First-principles data

- Ta (Im-3m), freestanding nanowire (growth direction [100], diameter 0.46 nm), 3-atom repeat unit: PBEsol on rescaled r²SCAN geometries (remark: not checked against measurements) energy per atom relative to the bulk crystal at 0 K 2.951 eV/atom, excess energy normalized by the nominal surface area at 0 K 3.03 J/m2
- TaN (P-6m2), unsupported (10-10) film with a thickness of 1.78 nm, made, asymmetric slab of 14 atomic layers, Ta-terminated top surface: PBEsol on rescaled r²SCAN geometries (remark: not checked against measurements) energy per atom relative to the bulk crystal at 0 K 0.227 eV/atom, excess energy normalized by the nominal surface area at 0 K 3.04 J/m2
- Mo (Im-3m), unsupported (100) film with a thickness of 1.1 nm, made, thickness of 7 atomic planes: PBEsol on rescaled r²SCAN geometries (remark: not checked against measurements) energy per atom relative to the bulk crystal at 0 K 0.630 eV/atom, excess energy normalized by the nominal surface area at 0 K 3.61 J/m2
- Os (P63/mmc), free-standing 1.23 nm diameter [2-1-10] nanowire, 23 atoms per repeat: PBEsol on rescaled r²SCAN geometries (remark: not checked against measurements) energy per atom relative to the bulk crystal at 0 K 1.122 eV/atom, excess energy normalized by the nominal surface area at 0 K 3.95 J/m2
- CoSi2 (Fm-3m), free-standing 1.74 nm thick (111) film, 17 atomic layers, both faces Si-terminated and cut 1.53 Å above the next Si layer: RPBE on rescaled r²SCAN geometries (remark: not checked against measurements) E − E_bulk per atom (0 K, μ of excess atoms set to that of diamond-cubic Si) 0.153 eV/atom, excess energy normalized by nominal surface area (T = 0 K, extra atoms referred to diamond-phase Si) 1.66 J/m2
- TiN (Fm-3m), free-standing 0.64 nm thick (100) film, 3 atomic layers: RPBE on rescaled r²SCAN geometries (remark: not checked against measurements) energy per atom relative to the bulk crystal at 0 K 0.191 eV/atom, excess energy normalized by the nominal surface area at 0 K 1.00 J/m2
- Pd2Si (P-62m), free-standing 1.12 nm thick (10-10) film, 14 atomic layers, both faces Pd-terminated and cut 0.34 Å above the next Si layer: PBEsol on rescaled r²SCAN geometries (remark: not checked against measurements) energy per atom relative to the bulk crystal at 0 K 0.267 eV/atom, excess energy normalized by the nominal surface area at 0 K 1.72 J/m2
- WSi2 (I4/mmm), freestanding nanowire (growth direction [001], diameter 0.44 nm), 9 atoms per unit cell, composition W3Si6: DFT-r2SCAN (remark: not checked against measurements; partly reconstructed from the ideal cut; magnetic here, unlike the bulk, perhaps spuriously) energy per atom relative to the bulk crystal at 0 K 1.810 eV/atom, excess energy normalized by the nominal surface area at 0 K 2.40 J/m2
- Ir (Fm-3m), freestanding nanowire (growth direction [100], diameter 1.23 nm), 32-atom repeat unit: PBEsol on rescaled r²SCAN geometries (remark: not checked against measurements) energy per atom relative to the bulk crystal at 0 K 1.038 eV/atom, excess energy normalized by the nominal surface area at 0 K 3.61 J/m2
- Cu (Fm-3m), unsupported (111) film with a thickness of 0.83 nm, made, thickness of 4 atomic planes: PBEsol on rescaled r²SCAN geometries (remark: not checked against measurements) energy per atom relative to the bulk crystal at 0 K 0.276 eV/atom, excess energy normalized by the nominal surface area at 0 K 1.61 J/m2
- RhAl (Pm-3m), free-standing 0.45 nm thick (100) film, 3 atomic layers, both faces Al-terminated: PBEsol on rescaled r²SCAN geometries (remark: not checked against measurements; the relaxation wasn't fully converged) energy per atom relative to the bulk crystal at 0 K (excess atoms referenced to Al metal) 0.608 eV/atom, nominal-area surface energy γ (0 K, excess atoms at the chemical potential of bulk Al metal) 1.65 J/m2
- IrAl (Pm-3m), unsupported (110) film with a thickness of 4.02 nm, made, thickness of 19 atomic planes: DFT-r2SCAN (remark: not checked against measurements) energy per atom relative to the bulk crystal at 0 K 0.082 eV/atom, excess energy normalized by the nominal surface area at 0 K 1.97 J/m2
- CoSi (P213), unsupported (110) film with a thickness of 0.62 nm, made, slab of 12 atomic layers with two silicon-terminated surfaces, each cleaved 0.58 Å above the subsurface Co/Si layer: DFT-r2SCAN (remark: not checked against measurements; magnetic here, unlike the bulk, perhaps spuriously) energy per atom relative to the bulk crystal at 0 K 0.435 eV/atom, excess energy normalized by the nominal surface area at 0 K 2.05 J/m2
- Al (Fm-3m), unsupported (111) film with a thickness of 3.91 nm, made, thickness of 17 atomic planes: RPBE on rescaled r²SCAN geometries (remark: not checked against measurements) energy per atom relative to the bulk crystal at 0 K 0.039 eV/atom, excess energy normalized by the nominal surface area at 0 K 0.74 J/m2
- CoAl (Pm-3m), free-standing 0.45 nm diameter [100] nanowire, 4 atoms per repeat, as Al2Co2: r²SCAN on rescaled PBEsol geometries (remark: not checked against measurements) energy per atom relative to the bulk crystal at 0 K 1.723 eV/atom, excess energy normalized by the nominal surface area at 0 K 2.77 J/m2
- RuSi (Pm-3m), unsupported (111) film with a thickness of 0.76 nm, made, 9 atomic planes, top and bottom surfaces terminated by silicon: RPBE on rescaled r²SCAN geometries (remark: not checked against measurements) E − E_bulk per atom (0 K, μ of excess atoms set to that of diamond-cubic Si) 0.287 eV/atom, excess energy normalized by nominal surface area (T = 0 K, extra atoms referred to diamond-phase Si) 1.38 J/m2